We ran r²SCAN ΔSCF on r²SCAN+rVV10 geometries on a surface Hf atom (bonded to 6 O, and to F of the adsorbate; 1.1 Å below the adsorbate-free surface's top heavy atom) beside intact adsorbed SiF4 on clean (001) face of HfO2 in the monoclinic phase (adsorbed at an areal density of 0.95/nm²) (remark: its lab check passed, but had no case like this; the surface is metastable, as it has a lower form; at best metastable, as a reacted form is lower; a bond of the surface opens; less sure for a transition metal in a compound) and found that its Hf 4f7/2 core-level shift with respect to the substrate line is 0.29 eV, its initial-state Hf 4f7/2 chemical shift referenced to the substrate signal is 0.08 eV and its core-hole screening contribution to the Hf 4f7/2 BE shift relative to the substrate signal is 0.21 eV.